Simulation summary

At the r²SCAN level, Ti4MoC4 in No. 87 shows a permittivity at 633 nm (ε1) of 3.7 and a permittivity at 633 nm (ε2) of 17.

According to r²SCAN, CuIn8 in I4/mmm has a unscreened plasma energy of free electrons of 8.49 eV, a least unscreened plasma energy over polarisations of 8.41 eV, a lowest plasmon of 11.24 eV, a plasmonic quality −ε1/ε2 at 633 nm of 2.8, a sunlight absorbed by an opaque piece of 10 % and a daylight through a 10 nm film of 15 %.